dhcp FeH, iron-site cobalt (site 1 of 2), with 6.25% cobalt
functional: rev-vdW-DF2
density of states within about 0.4 eV of the Fermi level: 0.593 states/eV per atom
spin polarisation near the Fermi level: -36.61 %
net spin moment of the cell: 32.06 μB
largest spin moment on one atom: 2.266 μB

La2YLuO6 (P21/c), Eu substituting for La, 1 in 8
functional: PBEsol
lattice constant a: 5.796 Å
lattice constant b: 6.002 Å
lattice constant c: 10.18 Å
mean distance from the doped site to its 6 nearest neighbours: 2.448 Å
change in volume per atom: -0.551 %

trigonal ordered In0.375Ga0.125Al0.5P (P3m1), gallium-site silicon, substituted fraction x = 1/4
functional: PBEsol
substitution energy: 1.13 eV

Au4Li3 (Immm)
functional: PBEsol
energy of formation: -0.46 eV per atom

AgCuF3 (Pnma), (001) surface, 5.5 Å film
functional: HSE06
remark: doubtful
net moment: 0.20 μB per atom

tetragonal ZrCrB (P4/nmm)
functional: r2SCAN
lattice constant a: 3.374 Å
lattice constant c: 6.781 Å

RhCu5 (C2/m)
functional: PET-OMat-S (machine-learned potential)
shear modulus (Hill average): 50.92 GPa
Young's modulus (Hill average): 137.7 GPa
Poisson's ratio (Hill average): 0.353
longitudinal speed of sound in a polycrystal: 4.860 km/s
transverse speed of sound in a polycrystal: 2.319 km/s
elastic Debye temperature: 336.4 K

Sr2CaAu (Pnma), (010) surface, 5.2 Å film
functional: r²SCAN+SOC
remark: doubtful: it includes the strain energy of another functional's geometry
surface energy: 0.46 J/m²

orthorhombic ordered In0.8Al0.2P0.2Sb0.8 (Imm2)
functional: HISS
computed smallest direct gap: 0.727 eV

trigonal CaYCu2Ge2 (P-3m1), (11-20) surface plane, slab thickness = 8.4 Å
functional: HISS
remark: doubtful: it includes the strain energy of another functional's geometry
surface energy: 1.33 J/m²

orthorhombic TaWSi (Ima2), (0 1 0) surface plane, slab thickness = 6.0 Å
functional: PET-MAD-S 1.6 (machine-learned potential)
surface energy: 3.32 J/m²

hexagonal BaMn2Al9 (P6/mmm), aluminum-site tin (2-fold site), with 11.1% tin
functional: r2SCAN
density of states within about 0.4 eV of the Fermi level: 0.358 states/eV per atom
spin polarisation near the Fermi level: -47.21 %
net spin moment of the cell: 3.054 μB
largest spin moment on one atom: 1.887 μB

hexagonal CaPd12 (P6/mmm)
functional: GFN1-xTB (tight binding)
shear modulus (Hill average): 21.51 GPa
Young's modulus (Hill average): 61.07 GPa
elastic constant C11: 164.1 GPa
elastic constant C12: 118.8 GPa
elastic constant C13: 104.3 GPa
elastic constant C33: 161.2 GPa

orthorhombic Mg3S2Se (Immm), (0 1 0) surface plane, slab thickness = 5.3 Å
functional: HSE06
computed smallest direct gap: 3.447 eV

tetragonal Hf5C4N (I4/m), (0 0 1) surface plane, slab thickness = 6.9 Å
functional: r²SCAN+SOC
work function: 3.31 eV

orthorhombic Li5NBr2 (Immm), neutral nitrogen on the bromine site, periodic cell with 40 atoms
functional: PBEsol
computed widest gap near the Fermi level: 1.789 eV
computed gap between filled and empty levels: 0.000 eV

tetragonal TaRuPd2 (P4/mmm), ruthenium-site manganese, substituted fraction x = 1/8
functional: HSE03
density of states within about 0.4 eV of the Fermi level: 0.398 states/eV per atom
spin polarisation near the Fermi level: -20.17 %
net spin moment of the cell: 5.552 μB
largest spin moment on one atom: 4.232 μB

tetragonal TaV2Ga (P4/mmm)
functional: r2SCAN
density of states within about 0.4 eV of the Fermi level: 0.792 states/eV per atom

triclinic Pb7SnS6Se2 (P-1)
functional: r2SCAN
lattice constant a: 4.247 Å
lattice constant b: 7.354 Å
lattice constant c: 14.72 Å

trigonal Cd2Zn4S3Se3 (P3m1), neutral zinc on the selenium site (site 1 of 3), 48-atom cell, chemical potentials of the pure elements
functional: HSE06
remark: doubtful: it includes the strain energy of another functional's geometry
defect formation energy: 4.96 eV

Hf2TeSe (Pc)
functional: LDA
remark: doubtful: it includes the strain energy of another functional's geometry
energy of mixing from HfSe and HfTe in the I41md structure: 61.58 meV/atom

cubic Li3BaTa4O12 (Im-3)
functional: r²SCAN+rVV10
remark: doubtful: the average over energy may be far from the value at the Fermi level itself, and can even change the other way
density of states within about 0.4 eV of the Fermi level: 0.139 states/eV per atom

tetragonal TaMoN (P4/nmm), molybdenum-site nickel, substituted fraction x = 1/8
functional: r2SCAN
density of states within about 0.4 eV of the Fermi level: 0.406 states/eV per atom

Rb2RhF6 (P-3m1)
functional: SevenNet-l3i5 (machine-learned potential)
volume: 17.6 Å³ per atom

tetragonal Y4ZnSe3 (I4/mmm), neutral vacant selenium site (site 1 of 2), 32-atom cell, chemical potentials of the pure elements
functional: r²SCAN+SOC
defect formation energy: 4.72 eV

cubic CuBC4N4 (P-43m), nitrogen-site selenium, substituted fraction x = 1/16
functional: PBEsol
net spin moment of the cell: 1 μB
largest spin moment on one atom: 0.323 μB

tetragonal TiNbMoAl (P4mm)
functional: r2SCAN
volume: 16.4 Å³ per atom

monoclinic Pd2Cu4Ag (Cm)
functional: SOGGA
density of states within about 0.4 eV of the Fermi level: 0.317 states/eV per atom
energy of mixing from Pd2Ag5 and Pd2Cu5 in the C2/m structure: 37.89 meV/atom

CaPb2Br6, Se substituting for Br (next to 3 Pb) in a sheet, 1 in 18
functional: HISS
computed widest gap near the Fermi level: 2.400 eV
computed gap between filled and empty levels: 1.534 eV
net spin moment of the cell: 1 μB
largest spin moment on one atom: 0.607 μB

cubic Ra2CaWO6 (Fm-3m), (1 1 0) surface plane, slab thickness = 6.0 Å
functional: r2SCAN
computed smallest direct gap: 2.986 eV

tetragonal SrRh2Sn2 (P4/nmm), (1 0 0) surface plane, slab thickness = 9.0 Å
functional: HSE06
computed band gap: 0.00 eV

monoclinic ordered In0.5Ga0.375Al0.125P (Pm), neutral vacant indium site (site 1 of 4), periodic cell with 32 atoms
functional: BLYP
remark: doubtful
net spin moment of the cell: 0.993 μB